r2SCAN+rVV10 run on C18H14O2Se2 (space group P-1) finished: volume = 10.5 Å³ per atom
MACE-MPA-0 (machine-learned potential) run on alpha-LiIO3, +1% axial strain in the [0001] direction finished: energy relative to the unstrained cell = 0.201 meV/atom, uniaxial stress, positive in tension = 0.465 GPa
evGW0@r2SCAN run on Te2SeSO8 (space group Cm), -0.5% axial strain in the [010] direction finished: computed smallest direct gap = 5.003 eV
PBEsol run on Ba3V2O7 (space group I4/mmm), spins alternating (110) planes (remark: doubtful: a label or description may not fit the structure that was computed) finished: volume = 13.3 Å³ per atom
r2SCAN run on MgHf4N5 (space group I4/m), +0.75% uniaxial strain along [001] finished: volume = 11.3 Å³ per atom
HSE06 run on Ba5Hf4Se13 (space group I4/mmm) finished: computed band gap = 0.83 eV
HSE12s run on ZrMnZn3Hg (space group R3m), +2.4% uniaxial strain along [0001] finished: magnetic moment = 0.59 μB per atom
SG4 run on Hg3S2Se (space group I-4m2) finished: energy relative to the P-4m2 order with 22% unlike pairs = 0.697 meV/atom
r2SCAN run on HfGaS2 (space group R-3m) finished: bulk modulus = 38 GPa
MACE-MPA-0 (machine-learned potential) run on Sc2Cu9Ga (space group P4/mmm) (remark: without LO-TO splitting) finished: highest zone-center phonon = 234 cm⁻¹
GW (G0W0 from PBE) run on CsCN5O2 (space group Cc), same cell size and shape as RbCN5O2 finished: computed band gap = 6.16 eV
MS2 run on Cr2Cu3Ge (space group P6_3/mmc) (remark: not the ground state) finished: formation energy = 0.16 eV per atom
LDA run on Sc2Ag2Cu2MgIn (space group P-4m2) finished: formation energy = -0.32 eV per atom
HSE06+D3 run on In7GaSe4S4 (space group P3m1) finished: computed band gap = 1.46 eV
r2SCAN+rVV10 run on TiNi2Si6 (space group P-3m1), -1% biaxial strain in the (0001) plane finished: density of states within about 0.2 eV of the Fermi level = 0.350 states/eV per atom
r2SCAN run on V2CrIr9 (space group P4/mmm) finished: spin polarisation near the Fermi level = 31.90 %, shear modulus (Hill average) = 225.9 GPa, Young's modulus (Hill average) = 552.6 GPa, elastic constant C11 = 555.7 GPa, elastic constant C12 = 219.7 GPa, elastic constant C13 = 220.7 GPa